r2SCAN+rVV10 predicts that HgAl2Te4 (space group I-4) has a ρ$_{calc}$ of 5.65 g/cm3, a formation energy ΔE$_{cp}$ relative to the most competing phases of -28 meV/atom and a crystal binding energy relative to isolated atoms of 3.06 eV/atom. Experimentally, it has a density of 5.81 g/cm³ (defect chalcopyrite (uncertain)).